Calculated properties

* FeSi-type OsSi(201) surface: r2SCAN meta-GGA E_surf 2.5 J/m2
* MgNiCu in Cmcm: r2SCAN meta-GGA density 5.83 g/cm3, E_hull (compound itself excluded from the hull) 95 meV/atom, atomization energy per atom 3.47 eV/atom, density of states at the Fermi level 0.40 per eV per atom
* CuHg2AlTe4 in I-42m, temperature: 300, grain: 20: r2SCAN meta-GGA r2SCAN BTE lattice thermal conductivity along c at 300 K 1.04 W m⁻¹ K⁻¹
* Zr₂Si in I4/mcm, No. 140: isotropic Eliashberg theory in r²SCAN isotropic Eliashberg Tc 0.0 K
* Cu₂SiSeS₂ in Imm2, No. 44: HSE06 hybrid DFT calculated Eg 1.3 eV
* HfGeH in Cmcm: r2SCAN meta-GGA magnetic moment 0.0 μ_B/atom
* Co₉Sc₂Th in R-3m, No. 166: r2SCAN meta-GGA magnetic moment 1.0 μ_B/atom
* ZnMg₂O₃ in Immm, No. 71, temperature: 300: r2SCAN meta-GGA r2SCAN BTE lattice thermal conductivity along c at 300 K 15.81 W m⁻¹ K⁻¹
* Ga₂SiTe in I-42d, No. 122: HSEsol calculated Eg^dir 1.46 eV, calculated band gap with SOC 1.17 eV, density 4.85 g/cm3, E_hull (compound itself excluded from the hull) 29 meV/atom
* ZnSrSbF in P4/nmm, No. 129: r²SCAN+rVV10 density 5.69 g/cm3, E_hull (compound itself excluded from the hull) -18 meV/atom, atomization energy per atom 3.82 eV/atom
* Sc₂GeTe₄ in C2/m, No. 12: r²SCAN+rVV10 density 5.46 g/cm3, E_hull (compound itself excluded from the hull) 47 meV/atom, atomization energy per atom 4.22 eV/atom
* C₃S₂ in Cmce, No. 64: HSE06 hybrid DFT calculated Eg 2.4 eV
* Mg3NiO4 in Pm-3m: HSE06 with independent particles Abbe number from the HSE06 band structure 42.8, electronic dielectric constant ε∞ (HSE06, IPA) 3.25
* Co₃FeYB in P6/mmm, No. 191: r2SCAN meta-GGA density 7.31 g/cm3, E_hull (compound itself excluded from the hull) 74 meV/atom, atomization energy per atom 5.11 eV/atom, density of states at the Fermi level 0.69 per eV per atom
* BeZnSi₂N₄ in P2₁, No. 4: HSE06 hybrid DFT E_form -1.1 eV/atom
* double perovskite TaLa₂NaO₆: HSE06 hybrid DFT calculated Eg 5.7 eV
* BiCdSrH in P4/nmm, No. 129: HSE06 hybrid DFT calculated Eg 0.9 eV
* BeGeAs2 in I-42d: r2SCAN meta-GGA E_form -0.2 eV/atom
* Ti₂CAs in P6₃/mmc, No. 194: r2SCAN meta-GGA r2SCAN square-wire resistivity ρ (w = 8 nm, T = 300 K, any SOC correction included) 38.6 uOhm cm, r2SCAN Drude scattering time τ of electrons at 300 K, including any SOC correction 7.2 fs, phonon contribution to the resistivity at 77 K from Ziman's formula with the r2SCAN functional and any spin-orbit coupling (SOC) correction 3.46 uOhm cm, unscreened plasma frequency (r2SCAN, spin-orbit corrected where applicable) 4.13 eV, r2SCAN phonon-limited temperature coefficient of resistivity α at 300 K with any correction for spin-orbit coupling 0.424 % per K, ρ_max/ρ_min over crystal directions 1.56
* ZrPbO₄ in I4₁/a, No. 88: QSGW with the vertex vertex-corrected QSGW band gap 4.02 eV, Eg^dir (QSGW + vertex) 4.02 eV
* Sc₂SbTe in P6₃/mmc, No. 194: r2SCAN meta-GGA lowest principal value of ρe-ph at 300 K from the r2SCAN functional 26.97 uOhm cm
* Ti₂SrO₅ in Pnma, No. 62: r²SCANh calculated Eg^dir 4.40 eV, calculated band gap with SOC 4.37 eV, density 4.23 g/cm3, E_hull (compound itself excluded from the hull) 13 meV/atom
* InY₃O₆ in Ia-3, No. 206: HSE06 hybrid DFT magnetic moment 0.0 μ_B/atom
* SbSe2 in C2/m: HSE06 hybrid DFT calculated Eg^dir 1.63 eV, density 5.21 g/cm3, E_hull (compound itself excluded from the hull) 6 meV/atom